Calculated properties

With AM05, we obtain for V_Cr⁰ (site 2 of 2) in rhombohedral Ba3Cr2S6 (R-3c, No. 167) (44-atom supercell, referenced to the pure elements) (remark: not the ground state; doubtful: it includes the strain energy of another functional's geometry) a formation energy E_f of 3.58 eV. With PBEsol+DMFT, we obtain for the cubic IrRh3(111) surface (Pm-3m, No. 221) (t_film = 4.4 Å) a theoretical E_g of 0.00 eV. With r2SCAN meta-GGA, we obtain for tetragonal Ag4TiTe4 (I-42m, No. 121) a threshold energy for strong absorption (10 per micrometer) of 1.605 eV, a reflectance (589 nm) of 39.17 %, a refractive index at a wavelength of 589 nm of 3.446, an extinction coefficient k at 589 nm of 1.701, a refractive index at a wavelength of 193 nm of 1.814 and an extinction coefficient k at 193 nm of 1.959. With r2SCAN meta-GGA, we obtain for Te_Br in a sheet of Sr2SeBr2 (1 out of 14) a total spin magnetic moment of the cell of 1 μB and a largest atomic spin magnetic moment of 0.660 μB. Calculations on V_Ge⁰ (site 2 of 5) in monoclinic Ge5Si7 (Pm, No. 6) (24-atom simulation cell, Si-rich chemical potentials) with PET-OMat-S (machine-learned potential) yield a formation energy E_f of 2.48 eV. With r2SCAN meta-GGA, we obtain for monoclinic Mo3Ge4Si2 (C2/m, No. 12) an a-axis lattice constant of 8.701 Å, a unit-cell edge length b of 3.278 Å and a c lattice constant of 9.860 Å. With r2SCAN meta-GGA, we obtain for a neutral C interstitial in Ge3Si7C2 (P3m1) (36-atom cell) (remark: doubtful: the cells may differ in a second way, such as a distortion that only some of them made, so their differences needn't come from the stated change) a maximum atomic displacement in the host lattice of 1.508 Å. With optB88-vdW, we obtain for the orthorhombic nickel(II) molybdate(110) surface (Cmcm, No. 63) (t_film = 14.1 Å) (remark: doubtful: the run may have ended in a false, metastable or unconverged electronic or spin state) a magnetic moment of 0.44 Bohr magnetons per atom. With r2SCAN meta-GGA, we obtain for Mg substituting for Zn in CrRu2Zn (P4/mmm) (12.5% Mg) (remark: doubtful) a total spin magnetic moment of the cell of 6.573 μB. With HSEsol, we obtain for a slab cut parallel to the (110) plane of silver(I) bromide (~14 Å thick, outermost Ag replaced by Na) an EA of 2.95 eV. Calculations on S_As⁰ in monoclinic Sn4AsSeS2 (P2/m, No. 10) (calculated in a cell of 32 atoms) with HSE06 hybrid DFT yield a DOS near E_F (about ±0.4 eV) of 0.260 states/eV per atom. With DFT (PBEsol), we obtain for Mo_Zr (next to 2 In and 10 Zr) in hexagonal Zr5In (P-62m, No. 189) (1 out of 30) an energy of substitution of 0.92 eV. With mBEEF, we obtain for Cr7Co (P4/mmm) (middle pair) (remark: doubtful: it includes the strain energy of another functional's geometry) a pair interaction energy (negative = attractive) of 4.593 eV. Calculations on V_Rh⁰ (13-fold site) in tetragonal YSc2Rh3 (P4/mmm, No. 123) (24-atom supercell, referenced to the pure elements) with vdW-DF-cx (remark: doubtful: it includes the strain energy of another functional's geometry) yield a formation energy E_f of 2.29 eV. Calculations on orthorhombic ordered Si0.25Ge0.75C (Amm2, No. 38) with r2SCAN meta-GGA yield a compression modulus of 184 GPa. Calculations on orthorhombic W2SiC (Pmm2, No. 25) with DFT (PBEsol) yield a DOS near E_F (about ±0.4 eV) of 0.528 states/eV per atom, an isotropic shear modulus μ (Hill approximation) of 99.95 GPa, a Young's modulus (Voigt–Reuss–Hill average) of 266.4 GPa, a ν_H of 0.333, a longitudinal wave speed c_L in a polycrystal of 5.511 km s⁻¹ and a transverse sound velocity v_t of the polycrystalline aggregate of 2.761 km s⁻¹.